First-principles data

| formula | system | theory | remark | top harmonic frequency among the H vibrations [cm⁻¹] | Bader charge on H [e] |
|---|---|---|---|---|---|
| H_O in low-density a-InGaZnO4 (5.53 g/cm³) | +1 charge state, H–Zn and H–In bond lengths 1.76 and 1.82 Å, shortest H···O distance 2.58 Å | r²SCAN | a learned potential made the glass; this method's wavenumbers just missed their lab check | 1643 | -0.42 |
| O vacancy occupied by a single H atom in amorphous In-Ga-Zn-O (In:Ga:Zn = 5:1:6) | charge -1, H coordinated to In at 1.79 Å, nearest-neighbour O of H at 2.47 Å | r²SCAN | a learned potential made the glass; this method's wavenumbers just missed their lab check | 1503 | -0.42 |
| interstitial H in amorphous Ga-Zn oxide (Ga:Zn = 5:1) | charge -1, with H bonded to Ga at 1.71 Å, Zn at 1.74 Å, and 2.56 Å from the nearest O | r²SCAN | a learned potential made the glass; this method's wavenumbers just missed their lab check | 1566 | -0.48 |
| an O vacancy holding one H in amorphous In-Ga-Zn oxide (In:Ga:Zn = 3:1:2) | charge -1, with H bonded to In at 1.81 Å, and 2.69 Å from the nearest O | r²SCAN | a learned potential made the glass; this method's wavenumbers just missed their lab check | 1540 | -0.46 |
| interstitial H in amorphous In-Ga-Zn oxide (In:Ga:Zn = 2:2:1) | charge -1, with H bonded to Ga at 1.78 Å, In at 2.02 Å, and 2.44 Å from the nearest O | r²SCAN | a learned potential made the glass; this method's wavenumbers just missed their lab check | 1311 | -0.51 |
| O vacancy occupied by a single H atom in amorphous In-Ga-Zn-O (In:Ga:Zn = 2:1:2) | charge +1, with H bonded to Ga at 1.68 Å, Zn at 1.94 Å, In at 2.36 Å, and 2.75 Å from the nearest O | r²SCAN | a learned potential made the glass; this method's wavenumbers just missed their lab check | 1378 | -0.46 |
| O vacancy occupied by a single H atom in amorphous In-Ga-Zn-O (In:Ga:Zn = 3:2:1) | +1 charge state, H–Ga and H–In bond lengths 1.69 and 1.91 Å, shortest H···O distance 2.51 Å | r²SCAN | a learned potential made the glass; this method's wavenumbers just missed their lab check | 1614 | -0.47 |
| H-occupied O vacancy in amorphous In-Zn oxide with In:Zn = 1:5 | charge -1, with H bonded to Zn at 1.73 Å, In at 1.82 Å, Zn at 2.16 Å, and 2.50 Å from the nearest O | r²SCAN | a learned potential made the glass; this method's wavenumbers just missed their lab check | 1452 | -0.43 |
| an O vacancy holding one H in amorphous In-Ga-Zn oxide (In:Ga:Zn = 3:1:1) | charge -1, with H bonded to Zn at 1.70 Å, Zn at 1.81 Å, In at 2.17 Å, and 2.57 Å from the nearest O | r²SCAN | a learned potential made the glass; this method's wavenumbers just missed their lab check | 1387 | -0.47 |
| O vacancy occupied by a single H atom in amorphous In-Ga-Zn-O (In:Ga:Zn = 1:1:2) | charge: -1, H–Zn bonds: 1.64 Å and 1.78 Å, nearest O to H: 2.44 Å | r²SCAN | a learned potential made the glass; this method's wavenumbers just missed their lab check | 1469 | -0.44 |
| H interstitial in an amorphous In-Zn mixed oxide (In:Zn = 5:1 by moles of metal) | -1 charge state, H–Zn and H–In bond lengths 1.65 and 1.90 Å, shortest H···O distance 2.49 Å | r²SCAN | a learned potential made the glass; this method's wavenumbers just missed their lab check | 1494 | -0.41 |
| H-occupied O vacancy in amorphous In-Ga oxide with In:Ga = 1:5 | charge: +1, H–Ga bonds: 1.58 Å and 2.15 Å, nearest O to H: 2.55 Å | r²SCAN | a learned potential made the glass; this method's wavenumbers just missed their lab check | 1783 | -0.44 |
| a-In-Ga-Zn-O (In:Ga:Zn = 1:2:1) containing an H_i defect | charge state q = -1, H with one Ga neighbor at 1.65 Å, In neighbors at 2.13 and 2.44 Å and the closest O 2.39 Å away | r²SCAN | a learned potential made the glass; this method's wavenumbers just missed their lab check | 1534 | -0.48 |
| H-occupied O vacancy in amorphous In-Ga oxide with In:Ga = 1:1 | charge: +1, H–In bonds: 1.81 Å and 1.99 Å, nearest O to H: 2.65 Å | r²SCAN | a learned potential made the glass; this method's wavenumbers just missed their lab check | 1625 | -0.44 |
| O vacancy occupied by a single H atom in amorphous In-Ga-Zn-O (In:Ga:Zn = 5:1:3) | charge: +1, H–In bonds: 1.86 Å and 1.96 Å, nearest O to H: 2.52 Å | r²SCAN | a learned potential made the glass; this method's wavenumbers just missed their lab check | 1444 | -0.42 |
| one H trapped in an O vacancy in amorphous Ga2O3 | charge +1, H coordinated to Ga at 1.54 Å, nearest-neighbour O of H at 2.81 Å | r²SCAN | a learned potential made the glass; this method's wavenumbers just missed their lab check | 1995 | -0.37 |
| H interstitial in an amorphous In-Zn mixed oxide (In:Zn = 1:2 by moles of metal) | -1 charge state, H–Zn and H–In bond lengths 1.82 and 1.96 Å, shortest H···O distance 2.61 Å | r²SCAN | a learned potential made the glass; this method's wavenumbers just missed their lab check | 1248 | -0.47 |
| H interstitial in an amorphous Sn-Zn mixed oxide (Sn:Zn = 1:2 by moles of metal) | -1 charge state, H–Sn and H–Zn bond lengths 1.80 and 2.20 Å, shortest H···O distance 2.46 Å | r²SCAN | a learned potential made the glass; this method's wavenumbers just missed their lab check | 1564 | -0.43 |
| a-In-Sn-Zn-O (In:Sn:Zn = 3:1:2) containing an H_i defect | -1 charge state, H–Zn and H–In bond lengths 1.62 and 1.84 Å, shortest H···O distance 2.40 Å | r²SCAN | a learned potential made the glass; this method's wavenumbers just missed their lab check | 1794 | -0.41 |
| H-occupied O vacancy in amorphous In-Zn oxide with In:Zn = 1:3 | charge: -1, H–Zn bonds: 1.62 Å and 1.66 Å, nearest O to H: 2.45 Å | r²SCAN | a learned potential made the glass; this method's wavenumbers just missed their lab check | 1668 | -0.42 |
| H interstitial in an amorphous Ga-Zn mixed oxide (Ga:Zn = 1:1 by moles of metal) | charge: -1, H–Zn bonds: 1.55 Å and 2.20 Å, nearest O to H: 2.52 Å | r²SCAN | a learned potential made the glass; this method's wavenumbers just missed their lab check | 1786 | -0.40 |
| a-In-Ga-Zn-O (In:Ga:Zn = 4:2:3) containing an H_i defect | charge: -1, H–In bonds: 1.87 Å and 1.91 Å, nearest O to H: 2.65 Å | r²SCAN | a learned potential made the glass; this method's wavenumbers just missed their lab check | 1515 | -0.43 |
| O vacancy occupied by a single H atom in amorphous In-Ga-Zn-O (In:Ga:Zn = 1:3:2) | charge -1, H coordinated to Ga at 1.53 Å, nearest-neighbour O of H at 2.53 Å | r²SCAN | a learned potential made the glass; this method's wavenumbers just missed their lab check | 2074 | -0.37 |
| H-occupied O vacancy in amorphous In-Ga oxide with In:Ga = 1:2 | -1 charge state, H–Ga and H–In bond lengths 1.70 and 2.00 Å, shortest H···O distance 2.35 Å | r²SCAN | a learned potential made the glass; this method's wavenumbers just missed their lab check | 1538 | -0.50 |